r²SCAN+rVV10 gives the reaction La-O + HF → La-F + H-O of one molecule with one La-O bond in La₂O₃ with an amorphous structure (after reaction at one 2.36 Å bond chosen for a low-lying TS, a site with 6 O neighbors on the attacked La and 3 La on the leaving O, at 106° and 106° to the bond) (remark: a learned potential made the glass; other bonds change too; the molecule falls apart with no barrier; the attacked bond doesn't fully break) a net Bader charge of the lanthanum atom under attack of 2.07 e, a Bader effective charge of the departing O atom of -1.39 e, an AIM charge on the fluorine atom from the reactant molecule of -0.84 e and a Bader charge on the transferred H atom of 0.62 e.